First-principles data

We ran HSE06 on the H-decorated V_O near the interface between the (001) face of monoclinic HfO2 and amorphous SiO2 (z = 0.6 Å into amorphous SiO2, with z = 0 at interface 1) (remark: one site in one model; its rebonding leaves an atom further out short of a bond; not checked against measurements) and found that its binding energy (positive if bound) relative to interstitial H 3.2 Å into the amorphous SiO2 (Fermi level at the CBM of monoclinic HfO2) is 0.69 eV.